Simulation summary

initially bare Si(100), with buckled dimers (p(2×2)), after adding 10.2 Cl per nm², one impact of a neutral 5 eV H atom, incident along the normal, aimed at a point 0.1 Å from the highest Si atom, on a line that passes 1.85 Å from Cl 1.0 Å above the top and 0.10 Å from Si at the top, slab at 0 K, at the moment of the greatest force on the projectile by PBEsol on r²SCAN geometries (remark: not checked against measurements; one trajectory, not a mean) => potential energy (relative to the slab at rest and the projectile far away) 4.57 eV
reconstructed adsorbate-free β-Si₃N₄(0001), one impact of a neutral 25 eV Ne atom, incident along the normal, aimed at a point 0.1 Å from the highest Si atom, on a line that passes 0.10 Å from Si 0.6 Å below the top and 1.66 Å from N at the top, slab at 0 K, at the moment of the greatest force on the projectile by RPBE on r²SCAN geometries (remark: not checked against measurements; one trajectory, not a mean) => potential energy (relative to the slab at rest and the projectile far away) 17.75 eV
bare TiN(100), one impact of a neutral 5 eV O atom, incident along the normal, on a line that passes 1.08 Å from N at the top and 1.12 Å from Ti 0.2 Å below the top, slab at 0 K, at the moment of the greatest force on the projectile by r²SCAN+rVV10 on r²SCAN geometries (remark: not checked against measurements; one trajectory, not a mean) => potential energy (relative to the slab at rest and the projectile far away) 1.63 eV
α-cristobalite SiO₂(101) at a coverage of 4.9 F/nm², one impact of a neutral 50 eV Ar atom, incident along the normal, aimed at a point 0.1 Å from the highest Si atom, on a line that passes 0.72 Å from F 1.3 Å above the top and 0.10 Å from Si 0.1 Å below the top, slab at 0 K, at the moment of the greatest force on the projectile by RPBE on r²SCAN geometries (remark: not checked against measurements; one trajectory, not a mean) => potential energy (relative to the slab at rest and the projectile far away) 14.57 eV
reconstructed F-terminated amorphous Al₂O₃, one impact of a neutral 50 eV Ar atom, incident along the normal, on a line that passes 0.41 Å from Al 1.6 Å below the top and 1.94 Å from O 0.8 Å below the top, slab at 0 K, at the moment of the greatest force on the projectile by r²SCAN+rVV10 on r²SCAN geometries (remark: not checked against measurements; one trajectory, not a mean; a learned potential made the glass) => potential energy (relative to the slab at rest and the projectile far away) 25.26 eV
bare m-HfO₂(1̄11) surface, one impact of a neutral 50 eV Ar atom, incident at 30° from the normal, on a line that passes 0.55 Å from Hf 1.2 Å below the top and 1.68 Å from O 0.6 Å below the top, slab at 0 K, at the moment of the greatest force on the projectile by PBEsol on r²SCAN geometries (remark: not checked against measurements; one trajectory, not a mean) => potential energy (relative to the slab at rest and the projectile far away) 35.92 eV